Task: estimate the r²SCAN result for BaMo2TeO9 (P21) (remark: signs depend on the cell's orientation).
Answer: second-order NLO tensor element d22 -3.75 pm/V, second-order NLO tensor element d23 -2.72 pm/V, second-order NLO tensor element d14 1.88 pm/V and second-order NLO tensor element d16 -1.07 pm/V